First-principles data

Compound & Space group & Theory & Remark & ΔE$_f$ [eV atom⁻¹] & measured \\
\hline
ilmenite-type MgSnO$_3$ & R$\bar{3}$ & r²SCAN+D3(BJ) & doubtful: it includes the strain energy of another functional's geometry & -2.4 & - \\
Ti$_4$CoCu$_3$ & P4mm & hybrid DFT (HSE06) & - & 0.0 & - \\
In2BNP2 & Cm & vdW-DF2 & - & 0.0 & - \\
Hg$_3$Mg$_4$Se$_7$ & R3 & DFT-PBEsol & - & -0.8 & - \\
Ag3VSe4 & P-43m & SCAN & doubtful: it includes the strain energy of another functional's geometry & -0.4 & - \\
Hf$_4$ZnCu & P4/mmm & hybrid DFT (HSE06) & - & -0.2 & - \\
CaSn$_4$S$_5$ & Immm & DFT-PBEsol & - & -0.8 & - \\
Y$_2$Co$_2$RhSi & C2/m & DFT-PBEsol & - & -0.6 & - \\
SnGe$_2$Pb$_2$ & Cm & optPBE-vdW & - & 0.2 & - \\
Cd3HgS2Se2 & P3m1 & PBEsol+D3 & - & -0.5 & - \\
VReP2 & P-3m1 & hybrid DFT (HSE06) & - & -0.6 & - \\
CsKGa$_2$Pb$_2$ & P4mm & SevenNet-0 (machine-learned potential) & - & -0.2 & - \\
Cs$_2$GeCl$_2$Br$_2$ & I4/mmm & DFT (r2SCAN) & - & -1.7 & - \\
YSeF & P6$_3$mc & SCAN & - & -3.1 & - \\
MnPtH$_6$ & R$\bar{3}$ & DFT-PBEsol & - & 0.1 & - \\
Ni$_3$In$_2$Bi & P6/mmm & DFT (r2SCAN) & - & -0.1 & - \\
HfSH$_2$ & R3m & RPA@r²SCAN & doubtful: it includes the strain energy of another functional's geometry & -1.0 & - \\
CdSc2S4 & P-42m & N12 & - & -1.2 & - \\
WPt$_3$ & P6$_3$/mmc & AM05 & - & -0.2 & - \\
NbWV$_4$ & F$\bar{4}$3m & MACE-MPA-0 (machine-learned potential) & - & -0.1 & - \\
Fe2SnGe & Fm-3m & mBEEF & - & 0.3 & - \\
Os$_2$B$_3$ & P6$_3$/mmc & DFT (r2SCAN) & - & -0.3 & - \\
BaVF6 & R-3m & hybrid DFT (HSE06) & - & -3.6 & - \\
TaTiMo$_2$ & C2/m & RPA@r²SCAN & - & -0.1 & - \\
BaSrPb & F-43m & DFT-PBEsol & - & -0.5 & - \\
Ti$_6$GaSi & Pm$\bar{3}$ & hybrid DFT (HSE06) & - & -0.4 & - \\
Mg$_3$Sn$_2$ZnO$_6$ & Pm & hybrid DFT (HSE06) & doubtful: it includes the strain energy of another functional's geometry & -1.9 & - \\
MgAgZn & I4mm & DFT (r2SCAN) & - & -0.1 & - \\
Ni$_{10}$SnSb & C2/m & DFT (r2SCAN) & - & 0.0 & - \\
NbNi$_2$ & Cmcm & hybrid DFT (HSE06) & doubtful: it includes the strain energy of another functional's geometry & -0.2 & - \\
LaPt & P6$_3$/mmc & MACE-MPA-0 (machine-learned potential) & - & -1.1 & LaPt (Cmcm): formation enthalpy = -199 kJ/mol, or -1.03 eV/atom (298 K, high temperature calorimetry) \\
Mg$_6$NPSb$_2$ & Fm$\bar{3}$m & r²SCAN+rVV10 & - & -0.7 & - \\